DFT results

Mg2CaB14C6N8 (No. 147)
functional: r2SCAN meta-GGA
ΔHf: -0.69 eV/atom

Ni3Ga2GeSi3 (Cmce), (100) surface, no spin
functional: r2SCAN meta-GGA
surface formation energy: 1.02 J m-2

Ga3Ni4Te (No. 160)
functional: r2SCAN meta-GGA
ΔHf: -0.21 eV/atom

W2ZnCaNa8N8 (No. 5)
functional: HSE06 hybrid DFT
net magnetic moment μ: 0.00 Bohr magnetons per atom